formula  space group  system  method  volume [Å³/atom]
tetragonal MoPd₃  I4/mmm  -  GGA-PBEsol  14.5
Sc2S  P-3m1  +1.2% uniaxial strain along [1-100]  HSE  20.7